* Ti6IrGa [Pm-3, #200]: r²SCAN λ at the reflectance dip 400 nm, reflectance at the dip minimum 46 %
* Y3Ir2Zn [P4/mmm, #123]: r²SCAN λ at the reflectance dip 440 nm, reflectance at the dip minimum 36 %
* SrHg3 [P6_3/mmc, #194]: r²SCAN λ at the reflectance dip 550 nm, reflectance at the dip minimum 46 %
* Sc2Cu7 [R-3m, #166]: r²SCAN λ at the reflectance dip 480 nm, reflectance at the dip minimum 45 %
* Li3Tl [Fm-3m, #225]: r²SCAN λ at the reflectance dip 490 nm, reflectance at the dip minimum 10 %
* YScSe2 [R-3m]: r²SCAN λ at the reflectance dip 410 nm, reflectance at the dip minimum 5 %
* Cr2B [C2/m, #12]: r²SCAN λ at the reflectance dip 410 nm, reflectance at the dip minimum 56 %
* ZrAg2Zn3 [P4/mmm, #123]: r²SCAN λ at the reflectance dip 440 nm, reflectance at the dip minimum 41 %
* Ca3IrN3 [Cmcm]: r²SCAN λ at the reflectance dip 550 nm, reflectance at the dip minimum 16 %
* CaSc2Pd4Ga [R-3m, #166]: r²SCAN λ at the reflectance dip 400 nm, reflectance at the dip minimum 35 %
* La2PdSn4 [Amm2, #38]: r²SCAN λ at the reflectance dip 460 nm, reflectance at the dip minimum 45 %
* ordered Sr0.5Ca0.5Ge [Pmc2_1, #26]: r²SCAN λ at the reflectance dip 430 nm, reflectance at the dip minimum 40 %
* IrPdP [P4/nmm, #129]: r²SCAN λ at the reflectance dip 520 nm, reflectance at the dip minimum 45 %
* Sc4Ir2ZnGa [R-3m, #166]: r²SCAN λ at the reflectance dip 530 nm, reflectance at the dip minimum 31 %
* CaYSb [I4/mmm, #139]: r²SCAN+rVV10 λ at the reflectance dip 700 nm, reflectance at the dip minimum 27 %
* Sr5Ge5Si2 [C2/m]: r²SCAN λ at the reflectance dip 560 nm, reflectance at the dip minimum 38 %
* LaAl7 [Fm-3m]: r²SCAN λ at the reflectance dip 650 nm, reflectance at the dip minimum 70 %
* Mg3Ga3Al [C2/m, #12]: r²SCAN λ at the reflectance dip 690 nm, reflectance at the dip minimum 59 %
* In2TiTa2Se6 [C2/m, #12]: r²SCAN+rVV10 λ at the reflectance dip 430 nm, reflectance at the dip minimum 31 %
* TiTa2Nb [F-43m]: r²SCAN λ at the reflectance dip 550 nm, reflectance at the dip minimum 44 %
* HgMnF2 [R-3m, #166]: r²SCAN+U+rVV10 λ at the reflectance dip 440 nm, reflectance at the dip minimum 32 %
* CaRhB4 [Cmmm]: r²SCAN λ at the reflectance dip 420 nm, reflectance at the dip minimum 41 %
* Ca3Hf2TiAs6 [C2/m, #12]: r²SCAN λ at the reflectance dip 510 nm, reflectance at the dip minimum 33 %
* CuSnP2 [I-42d]: r²SCAN λ at the reflectance dip 650 nm, reflectance at the dip minimum 12 %
* Ca2AuGa12 [P4/mmm]: r²SCAN λ at the reflectance dip 700 nm, reflectance at the dip minimum 59 %
* HfTa2Nb2 [R-3m, #166]: r²SCAN λ at the reflectance dip 520 nm, reflectance at the dip minimum 42 %
* Sc2MgMo [Pmmm, #47]: r²SCAN λ at the reflectance dip 630 nm, reflectance at the dip minimum 48 %
* La6GeAs3P2 [C2/m, #12]: r²SCAN+rVV10 λ at the reflectance dip 470 nm, reflectance at the dip minimum 28 %
* Y3AgAl2 [P4/mmm, #123]: r²SCAN λ at the reflectance dip 440 nm, reflectance at the dip minimum 54 %
* BaAu3Si [R3m, #160]: r²SCAN λ at the reflectance dip 510 nm, reflectance at the dip minimum 34 %
* BaMgIn2Ga [I-4m2, #119]: r²SCAN λ at the reflectance dip 510 nm, reflectance at the dip minimum 57 %
* V3Mn2Al [P4mm, #99]: r²SCAN λ at the reflectance dip 620 nm, reflectance at the dip minimum 52 %